First-principles data

At the HSE06-D3(BJ) on r²SCAN+rVV10 geometries level, one Ar atom + pristine 1L-WSe₂ (1H phase, no substrate) (remark: r2SCAN+rVV10 missed its lab check on the few such cases measured; bonds of the sheet break open; new bonds form within the sheet; partly strain, at r2SCAN+rVV10's lattice constant) shows a permeation transition-state energy relative to the gas phase of 9.84 eV.
At the DFT (r2SCAN) level, one extra In atom in Ta₂C (space group No. 164) (having replaced one C by kick-out, that C pushed off its site) shows an In Bader charge of -0.44 e, a magnetic moment on the In atom of 0 μ_B, a relaxation volume ΔV_rel of 21.8 Å3, a closest In-Ta contact of 2.47 Å and a closest In-C contact of 2.65 Å.
According to DFT (r2SCAN), interstitial F near the interface of Si4O5N2 on Si(001) (0.6 Å into the amorphous Si4O5N2 from interface 2, bonded to 1 Si at charge +1, bonded to 1 Si at charge -1) (remark: one site in one model; includes a wider rearrangement of the stack; its rebonding leaves an atom further out short of a bond; the defect moves or rebonds away from this site; the same calculation in HSE06 missed its lab check) has an effective correlation energy U_eff at charge state 0 of 0.52 eV.
At the RPBE//rev-vdW-DF2 level, the reaction Ru(acac)2(CO)2* + H* → Ru(acac)(CO)2* + Hacac* on Ru(10-15) precovered with 8.9 H per nm² (1.69 nm² cell, Hacac: acetylacetone (enol), acac: acetylacetonate) (remark: the clean surface was searched harder than the layer; DFT didn't follow the whole path; it binds differently on the clean surface; the clean surface's cell may differ in width; the clean surface's value is doubtful) shows a transition-state destabilization relative to the clean surface, both energies referenced to the gas (positive = less stable) of 1.62 eV.
According to HSE06 ΔSCF on r²SCAN geometries, interstitial rhodium in 4H-SiC (space group No. 186) (4H polytype, charge -1, atom: C with 4 Si at 1.75 to 2.03 Å and 1 Rh at 2.07 Å, 2.1 Å from the defect) (remark: such values missed their lab check) has a C 1s binding energy shift with respect to the corresponding site in the pristine bulk of -0.53 eV and a C 1s core-level shift with respect to the site-averaged pristine bulk value of -0.51 eV.
At the r²SCAN+rVV10 level, a neutral In atom on Si's site in clean Si(001)-(2×1) surface, εxx = εyy = −3.0% (surface cell area 2.22 nm²) (remark: this method missed its lab check; may include the trapping of the dopant's carrier) shows a layer-9-to-top-layer segregation energy, negative values favour segregation of -1.43 eV, an E(layer 2) − E(layer 9) of -0.89 eV, a ΔE(9→3) between dimer rows, negative when favorable of -0.56 eV, a third-layer segregation energy under a dimer row, referenced to the ninth layer, negative if favourable of -0.93 eV, an E_seg(9→4), inter-row site, negative = favourable of -0.38 eV and a sixth-layer segregation energy, referenced to the ninth layer, negative if favourable of -0.08 eV.
At the r²SCAN+rVV10 level, α-PbO2-type TiO2 with 1 Pb for Ti and 2 Ta for Ti in 16 formula units (lowest arrangement found, stress-free, space group P1) (remark: not checked against measurements; the α-PbO2-type cell is partly reconstructed; the α-PbO2-type cell's phonons weren't tested) shows a mean bond distance around Pb of 2.372 Å, an effective number of nearest neighbors around Pb of 6.2, a mean bond distance around Ta of 2.001 Å, an effective number of nearest neighbors around Ta of 5.9, a mean bond distance around Ti of 1.939 Å and an effective number of nearest neighbors around Ti of 5.4.
According to r²SCAN with half a core hole, an O atom (neighbours In at 2.16 Å (which has 5 O), In at 2.16 Å (5 O), In at 2.26 Å (5 O), In at 2.27 Å (6 O); 2.71 Å from the defect) at an O vacancy (charge +2; the missing O was bonded to 3 In; nearest metals In at 2.1 Å, In at 2.3 Å, In at 2.4 Å, In at 3.0 Å and In at 3.2 Å) in amorphous indium gallium zinc oxide with an atomic ratio of In:Ga:Zn = 5:1:6 (remark: such values missed their lab check; a learned potential made the glass) has an O K-edge absorption onset shift relative to the same atom without the defect of -1.14 eV and an O K-edge NEXAFS centroid shift referenced to the same atom without the defect of 0.04 eV.
At the DD-r²SCAN level, a copper-on-gallium substitution in zinc blende GaP (M_tot = 2 μ_B at q = 0, M_tot = 1 μ_B at q = -1) (remark: from an extrapolated curve; such barriers missed their lab check, and real ones can be far lower) shows a classical barrier for hole capture at charge state -1 (configuration-coordinate diagram) of 0.29 eV.
At the HSE06 on r²SCAN geometries level, an O atom (bonded to 3 In and 1 Zn at 1.89 to 2.23 Å) in a-InZnO (In:Zn = 1:1) (defect-free, melt-quenched sample 5) (remark: such values missed their lab check; a learned potential made the glass) shows a ¹⁷O quadrupolar coupling constant C_Q of -2.29 MHz.
At the HSE06 ΔSCF on r²SCAN geometries level, an O atom (neighbours Ga at 1.77 Å (which has 4 O), Ga at 1.78 Å (4 O); 1.89 Å from the defect) at an O vacancy (charge +2; the missing O was bonded to 3 Ga; nearest metals Ga at 2.4 Å, Ga at 2.7 Å, Ga at 2.8 Å, Ga at 3.0 Å and Ga at 3.0 Å) in amorphous Ga2O3 (remark: not checked against measurements; a learned potential made the glass; without the cell's charged background, about 0.2 eV higher per unit of positive charge) shows an O 1s XPS binding energy shift vs. the mean over O atoms in the defect-free film of -1.19 eV.
According to hybrid DFT (HSE06), C on O's site next to In on Hf's site in monoclinic HfO2 (space group P21/c) (in its lowest form at each charge) (remark: the pair may not be bound; the supercell may bias an open shell's anisotropy; its two charges lie on unlike sites or axes; not checked against measurements) has an ε(0/-3) − E_VBM at ΔV/V = -1.5% (hydrostatic) of 3.337 eV, an ε(0/-3) − E_VBM at ΔV/V = +1.5% (hydrostatic) of 3.238 eV, a (0/-3) charge transition level above the VBM at -2% biaxial strain in the (001) plane of 3.425 eV, a (0/-3) charge transition level above the VBM at +2% biaxial strain in the (001) plane of 3.181 eV, a Fermi level above EV at which the stable charge state changes between 0 and -3, at -1% strain under uniaxial stress along [100] of 3.328 eV and a Fermi level above EV at which the stable charge state changes between 0 and -3, at +1% strain under uniaxial stress along [100] of 3.238 eV.
At the r²SCAN+rVV10//rev-vdW-DF2 level, cleavage of Si₂H₆* to 2 SiH₃* on Si-terminated NbSi₂(101̄2) at 7.8 CH₃ nm⁻² precoverage (1.53 nm² surface supercell) (remark: not checked against measurements; the surface itself rearranges; an adsorbed state may be short-lived; it may split as it lands; the layer rearranges into a higher form than its reference, and a lower one may exist; may include a further rebuilding of the surface) shows a reaction energy with each species adsorbed separately of -0.61 eV.
According to r²SCAN+rVV10, a lone Mo atom adsorbed on Al(111) with both in-plane lattice constants expanded by 3% (remark: functionals disagree on its spin) has a d_min(adatom–Al) at the lowest-energy adsorption site of 2.42 Å, an adsorption height at the most stable site, measured from the clean surface's topmost atom of 1.17 Å and an adatom spin moment magnitude (Hirshfeld) at the preferred adsorption site of 1.43 μ_B.
At the DFT (r2SCAN) level, three-coordinated Si defect (2 × Si, 1 × O neighbors) near the interface of Si(001) with HfO₂ (0.6 Å into the Si from interface 2, the lower (001) face of Si against HfO2, total charge 0, reaction: Si• + HF → Si-F + H) (remark: one path at one site in one model; not checked against measurements) shows an energy of the separated products relative to the separated reactants of -0.31 eV.
At the r²SCAN+rVV10 level, Ta(NtBu)(NEt2)3 adsorbed on fluorinated bixbyite In2O3(111), with 3.4 bridging F per nm² (coverage 0.56 per nm², intact) (remark: a bond of the surface opens) shows a shortest bond from adsorbate N to surface In of 2.31 Å, a shortest bond from adsorbate Ta to surface F of 2.16 Å, a largest Ta-N bond length change, adsorbed minus free molecule of 0.231 Å, a largest C-N bond length change, adsorbed minus free molecule of 0.035 Å and a largest C-H bond length change, adsorbed minus free molecule of -0.015 Å.
At the RPBE on rescaled r²SCAN geometries level, one boron atom captured by a single vacancy in V (space group No. 229) (boron with 14 V in its first coordination shell) (remark: not checked against measurements; run without spin, though r2SCAN would give the crystal moments) shows a vacancy trapping energy of interstitial boron neglecting zero-point energy (positive when trapping is favorable) of 2.07 eV and an Eb(B–vacancy) for interstitial B (positive = bound, incl. r²SCAN ZPE) of 2.13 eV.
At the PBE0-D3(BJ) on r²SCAN+rVV10 geometries level, the reaction C=C + HBr → C(Br)-CH of one molecule with one C=C bond in hydrogenated a-C containing 36 atom % H (C₉₆H₅₄ supercell) (typical C=C site, d = 1.32 Å, attacked C bonded to 3 C, opposite C bonded to 3 C at 116° and 126° to the C=C bond) (remark: the same calculation in r2SCAN+rVV10 missed its lab check on reaction energies; the glass is a bond-switching model) shows a ΔEr with respect to the isolated gas molecule and the empty glass host (exothermic if < 0) of 1.76 eV.
At the HSE06 ΔSCF on r²SCAN geometries level, the O atom (of those within 4 Å) whose 1s level changes most at an O vacancy holding two H (charge 0) in a-GaZnO (Ga:Zn = 2:1) (remark: not checked against measurements; a learned potential made the glass) shows an average O 1s chemical shift from the mean oxygen binding energy in the defect-free film (8 sites) of 0.08 eV, an O 1s BE shift vs. the defect-free film's O mean (lowest of 8 sites) of -0.43 eV, a highest of 8 site-resolved oxygen 1s binding-energy shifts, with the oxygen mean in the defect-free film taken as zero of 0.50 eV and a 1σ of the O 1s CLS (N = 8 sites) of 0.33 eV.
According to RPBE//rev-vdW-DF2, TaI₅* → TaI₄* + I* over Si-terminated TaSi₂(101̄2) in the presence of 3.9 N(CH₃)₂ per nm² (1.53 nm² surface supercell) (remark: the surface itself rearranges) has a transition-state energy relative to the gas-phase reactant of 1.57 eV.
According to B3LYP-D4/C-PCM, the third intermediate in the aqueous cleavage of the Ge-O bond of Ge(OH)2F-OSiH3 (a cluster model of SiGe's oxide) by OH⁻ (3 further explicit waters, etchant at 1 mol/L, associative path; at this point: adduct) has a distance between the central Ge and the leaving O of 1.872 Å.
At the DD-RSH-CAM level, a carbon-on-aluminum substitution in Al₇GaN₈ (space group No. 8) (chemically ordered alloy, 4b site, 4 N neighbors, mean bond length 1.89 Å) (remark: a further charge may be stable; this method missed its lab check) shows a lowest charge state that is stable of -3 e.
At the optB88-vdW on rev-vdW-DF2 geometries level, an ordered monolayer of the thiol C12H26S (R-SH → RS* + H*, R = dodecyl, H* on a surface anion) on bare RuO2(110) (remark: not checked against measurements; r2SCAN+rVV10's magnetism here may be an artefact; a small difference, which magnifies errors; at one density or more, without spin, though the layer may be magnetic) shows a grafting energy per additional molecule between grafting densities of 2.55 and 3.40 nm⁻² (negative = favourable) of -2.6 eV.
According to DFT (r2SCAN), Ge on Al's site next to a vacancy of O in alpha-Al2O3 (space group R-3c) (net spin 1 μB at charge -2 and 0 μB at charge -3) (remark: the same atoms are lower as another defect; a lower electronic state was found; such energies were too low in their lab check) has a vertical optical ionization energy, electron to the conduction band, initial charge state -3 of 2.12 eV and a vertical emission energy for radiative hole capture at charge state -3 of 5.03 eV.
According to DFT (r2SCAN), an O atom (bonded to 3 Ga; 2.76 Å from the defect) at an O vacancy holding one H (charge -1; as H on metal; the missing O was bonded to 3 Ga; nearest metals Ga at 1.8 Å, Ga at 1.8 Å, Ga at 2.6 Å, Ga at 3.4 Å and Ga at 3.5 Å) in a-InGaO (In:Ga = 1:5) (remark: such values missed their lab check; a learned potential made the glass; metals trap two of the electrons, and in HSE06 such forms are almost never as stable as charge +1; includes a lasting rearrangement of the glass) has a ¹⁷O quadrupolar coupling constant C_Q of 5.56 MHz and an asymmetry parameter η of the electric field gradient tensor of 0.21.
At the HISS level, a defect pair of a zirconium-on-silicon substitution and interstitial lithium in α-quartz SiO₂ (M_tot = 0 μ_B at q = +1, M_tot = 1 μ_B at q = 0) (remark: such values missed their lab check) shows an emission linewidth at 0 K for electron capture by the +1 charge state of 0.62 eV and an emission FWHM at 0 K for hole capture in charge state 0 of 0.62 eV.
At the PBEsol on rescaled r²SCAN geometries level, an unsupported (101) film with a thickness of 1.83 nm, made of TiAl₃ (space group No. 139) (tI8 D0₂₂ lattice, 21-layer slab cut 0.87 Å above the next Al layer, Al termination top and bottom, at 300 K, current parallel to [11̄1̄]) (remark: not checked against measurements) shows a ballistic-limit G/W (chemical potential shift Δμ = -0.2 eV) of 11.7 G₀/nm, a ballistic-limit G/W (chemical potential shift Δμ = -0.1 eV) of 10.8 G₀/nm, a ballistic-limit G/W (chemical potential shift Δμ = +0.1 eV) of 8.28 G₀/nm and a ballistic-limit G/W (chemical potential shift Δμ = +0.2 eV) of 7.07 G₀/nm.
At the PBEsol on HSE06 geometries level, a defect pair of a fluorine-on-oxygen substitution and an yttrium-on-zirconium substitution in monoclinic ZrO₂ (space group No. 14) (charge +1, spin 1/2, on the O site with 3 Zr at a mean 2.09 Å, about C1 symmetry, nucleus: O with 3 Zr at 2.05 to 2.18 Å, 2.82 Å from the atom with the most spin) shows an isotropic hyperfine parameter a for ¹⁷O of -4.87 MHz, an A_dip(¹⁷O) (A∥ = A_iso + 2A_dip) of -10.6 MHz, a ¹⁷O nuclear quadrupole coupling e²Qq/h of -1.20 MHz and a Voronoi atomic spin population ρ of 0.069 electrons.
At the rev-vdW-DF2 level, a bilayer of α-In2Se3-type In2Te3 (fourfold side up) on α-In2Se3-type In2Te3 (fourfold side down) in AbBcA AcBbA stacking (sites lettered from the bottom, anions in capitals) (remark: not checked against measurements; a layer's own planes slip at some shifts, so it may keep its form only by symmetry; sensitive to the choice of valence shells) shows a perpendicular distance between facing atomic planes of neighbouring layers of 4.076 Å.
At the hybrid DFT (HSE06) level, V on Si's site near the interface of SiO2 on the polar faces of 4H-SiC (1.3 Å into the 4H-SiC from interface 2, the C face, (000-1), of 4H-SiC against SiO2, at a site bonded to 4 C) (remark: one site in one model; this method missed its lab check) shows an isotropic part of the 51V hyperfine tensor at the atom with the largest spin, charge state -1 of -122.0 MHz.
At the RPBE//rev-vdW-DF2 level, HfNBr₃(a) → HfNBr₂(a) + Br(a) on HfN(100)-Hf/N shows a forward activation barrier from the adsorbed reactant of 0.41 eV.
According to DFT (r2SCAN), niobium-doped rutile GeO₂ (P42/mnm), 4.17% Ge-site substitution, 1.5×10²¹ cm⁻³ (without spin-orbit coupling, periodic arrangement of neutral dopant atoms, undoped bulk r2SCAN cell dimensions) (remark: not checked against measurements) has a mean position of the minority-spin Nb d resonance in the conduction band with respect to the valence band top of 4.44 eV, a lowest energy of the minority-spin Nb d-like level lying in the conduction band, measured from the valence-band maximum of 4.14 eV, an upper band edge of the Nb d level (minority spin) in the CB above the VB edge of 4.71 eV, an occupation of the minority-spin Nb d state in the CB of 0.0 % and a minority-spin Nb d conduction-band level weight on Nb of 67 %.